{"compound": "orthorhombic CaInBr3", "space_group": "Cmcm", "method": "r2SCAN+rVV10", "ρ [g/cm3]": 4.13, "energy above the lowest-energy combination of other phases [meV atom⁻¹]": -3, "atomization energy per atom [eV atom⁻¹]": 3.54}
{"compound": "YBiO2Cl2", "space_group": "P4/nmm", "method": "r2SCAN+D4", "ρ [g/cm3]": 6.26, "energy above the lowest-energy combination of other phases [meV atom⁻¹]": 17}
{"compound": "tetragonal MgAl2", "space_group": "I4/mmm", "method": "PBEsol", "ρ [g/cm3]": 2.40, "electronic DOS g(E_F) [per eV per atom]": 0.42}
{"compound": "trigonal Ba6N3HBr2", "space_group": "P-3m1", "method": "r2SCAN+rVV10", "ρ [g/cm3]": 5.26, "energy above the lowest-energy combination of other phases [meV atom⁻¹]": 9, "atomization energy per atom [eV atom⁻¹]": 3.99}
{"compound": "orthorhombic SrSi2B2O8", "space_group": "Pnma", "system": "spin-unpolarized", "method": "r2SCAN", "ρ [g/cm3]": 3.37, "atomization energy per atom [eV atom⁻¹]": 6.56}
{"compound": "monoclinic potassium tungstate (K2WO4)", "space_group": "C2/m", "method": "r2SCAN+rVV10", "ρ [g/cm3]": 4.36, "energy above the lowest-energy combination of other phases [meV atom⁻¹]": -88, "atomization energy per atom [eV atom⁻¹]": 5.48, "measured": "density 4.208 g/cm³ (monoclinic)"}
{"compound": "monoclinic HfTi2S6", "space_group": "C2/m", "method": "r2SCAN+D4", "ρ [g/cm3]": 4.18, "energy above the lowest-energy combination of other phases [meV atom⁻¹]": 14}
{"compound": "Rb4Br", "space_group": "P-3m1", "method": "optB86b-vdW", "ρ [g/cm3]": 2.08, "energy above the lowest-energy combination of other phases [meV atom⁻¹]": 47, "electronic DOS g(E_F) [per eV per atom]": 0.60}
{"compound": "monoclinic Y2C2Se", "space_group": "C2/m", "method": "r2SCAN+rVV10", "ρ [g/cm3]": 5.25, "energy above the lowest-energy combination of other phases [meV atom⁻¹]": -14, "atomization energy per atom [eV atom⁻¹]": 6.53, "electronic DOS g(E_F) [per eV per atom]": 0.29}
{"compound": "cubic Ti6AuIn", "space_group": "Pm-3", "method": "PBEsol", "ρ [g/cm3]": 7.48, "electronic DOS g(E_F) [per eV per atom]": 1.07}
{"compound": "cubic Y2PtZn", "space_group": "Fm-3m", "method": "r2SCAN", "ρ [g/cm3]": 8.39, "atomization energy per atom [eV atom⁻¹]": 4.69, "electronic DOS g(E_F) [per eV per atom]": 0.454}
{"compound": "cubic RbKAu2", "space_group": "Fm-3m", "method": "r2SCAN+rVV10", "ρ [g/cm3]": 6.96, "energy above the lowest-energy combination of other phases [meV atom⁻¹]": 38, "atomization energy per atom [eV atom⁻¹]": 2.58, "electronic DOS g(E_F) [per eV per atom]": 0.01}